Computed values

Formula & Space group & Case & Method & Remark & Result \\
\hline
Ba2CdB2O6 & - & (100) film, about 8 Å thick, with Ca for the outermost Ba & GGA-PBEsol & - & ⟨d$_{NN}$⟩ 1.686 Å; vertical distance between the top and bottom atoms 7.947 Å; distance from a substituent to the closest unsubstituted atom of the slab 2.413 Å \\
Ta$_{5}$Nb$_{2}$Ni$_{6}$ & No. 166 & - & HSE & doubtful: it includes the strain energy of another functional's geometry & formation energy -0.19 eV per atom \\
Ti4Sb4Te3Se & C2 & - & SCAN+rVV10 & - & mean density of states in a window of roughly ±0.4 eV centred on E$_{F}$ 0.287 states/eV per atom \\
SrPt$_{2}$GaAl & No. 119 & substitutional Au impurity at the Pt site (AuPt), 1 in 10 & HSE & - & substitutional energy 0.97 eV \\
UFe2P2 & I4/mmm & - & r²SCAN & doubtful & calculated energy band gap 0.00 eV \\
SnZnBeGeP4 & I-4, No. 82 & - & r²SCAN & - & formation energy -0.28 eV per atom \\
Ag3PtF7 & Cm & neutral F vacancy (site 2 of 5), 33-atom cell & DD-r2SCANH & doubtful & calculated maximum bandgap in the neighbourhood of the Fermi energy 2.767 eV \\
TiV8Mo3 & P3m1 & Pb substituting for Mo (next to 3 Mo, 1 Ti and 12 V), 1 in 9 & SevenNet-l3i5 (machine-learned potential) & - & substitutional energy 1.23 eV \\